At the a mean-field microkinetic model on r²SCAN+rVV10//rev-vdW-DF2 (worse than guessing on published processes) level, thermal ALD of Rh on Rh(111) from Rh(CH2CHCHCH2)Cp, then H2O (doses: 10 Pa for 2 s then 100 Pa for 10 s, with 5 s purges) (remark: this model missed its lab check; the precursor already loosens a ligand as it lands; the model has no sink for the precursor's carbon, so any that stays limits growth; the slab's lower magnetic state isn't used) shows a minimum temperature of the ALD window, scanned from 50 to 400 °C of 400 °C.

At the a mean-field microkinetic model on rev-vdW-DF2 (worse than guessing on published processes) level, thermal ALD of Ru on Ru(10-15) using Ru(Me-amd)2(CO)2 and N2H4 (doses: 10 Pa for 2 s then 100 Pa for 10 s, with 5 s purges, Me-amd: N,N'-dimethylacetamidinate) (remark: this model missed its lab check; every site acts as a step edge in the model; the precursor already loosens a ligand as it lands; the model has no sink for the precursor's carbon, so any that stays limits growth; the precursor may go on decomposing, so the real window may end far lower; the film may be impure; by-products leave only because the model's crowding weakens their binding; the window has gaps) shows a minimum temperature of the ALD window, scanned from 50 to 400 °C of 100 °C.